Calculated properties

- reaction NiCp2* → Ni(cyclo[CCHCHCHCH])(Cp)* + H* on Ni/Si-terminated NiSi(111) precovered with 2.6 H per nm², simulation cell of 1.54 nm² in the surface plane: optB88-vdW//rev-vdW-DF2 (remark: the same calculation in rev-vdW-DF2 missed its lab check on clean surfaces' barriers; any barrier to entering the layer is left out) energy of the transition state relative to the gas-phase reactant -0.55 eV
- CO* dissociation to C* and O* on the Ru(10-15) surface in the presence of preadsorbed oxygen (14.8 atoms/nm²), simulation cell of 1.35 nm² in the surface plane: harmonic transition-state theory on optB88-vdW//rev-vdW-DF2 (remark: the same calculation in rev-vdW-DF2 missed its lab check on clean surfaces' barriers; the barrier may be too high, as the path starts above the reactants' lowest state; the surface itself rearranges; the layer rearranges into a higher form than its reference, and a lower one may exist; the search may have missed a lower arrangement of the layer) log10 of the forward rate constant in s⁻¹ (200 °C) -21.2, log10 of the forward rate constant in s⁻¹ (300 °C) -15.4, log10 of the forward rate constant in s⁻¹ (400 °C) -11.4, log10 of the reaction probability per collision from the gas (300 °C, if the layer doesn't block it) -21.5
- AbA BcB-stacked Janus bilayer WSSe (S-W-Se/Se-W-S), stacking read from the bottom up, capitals denote anions, perpendicular displacement field D/ε0, positive from bottom to top, ions clamped: HSE06 on r2SCAN+rVV10 geometries (remark: not checked against measurements) calculated band gap at -2 V/nm 1.917 eV, calculated band gap at 0 V/nm 2.027 eV, calculated band gap at 2 V/nm 1.871 eV
- Ir(111), with a quarter layer of O in fcc hollows (2×2), F atom (bonded to Mo, and to Ir of the surface; one of 2 alike) of intact adsorbed MoF6, coverage 0.98 per nm²: PBEsol ΔSCF on r2SCAN+rVV10 geometries (remark: not checked against measurements; partly dissociated, with a bond stretched by over 18%; a bond of the surface opens) core-level F 1s binding-energy shift (relative to F bonded to Mo in gaseous MoF6, after adding the adsorbate-free surface's work function) -4.35 eV